formula & theory & shortest C–Ru bond length between adsorbate and surface [Å] & shortest N–Ru bond length between adsorbate and surface [Å] & r(C–H) within the adsorbate [Å] & r(C–N) within the adsorbate [Å] & r(N–H) within the adsorbate [Å] \\
\hline
CHNH2_ads on ruthenium (10-11) & rev-vdW-DF2 & 2.07 & 2.14 & 1.10 & 1.48 & 1.03 \\